Simulation summary

Crystal; Space group; Case; Functional; Remark; Energy of substitution [eV]
β-nickel monoaluminide; -; substitutional tungsten on the nickel site, substitution level 1/16; DFT-PBEsol; -; 2.54
Ca2BiSbO6; R-3; Sn substituting for Sb, 1 in 4; DFT-r2SCAN; doubtful; 0.91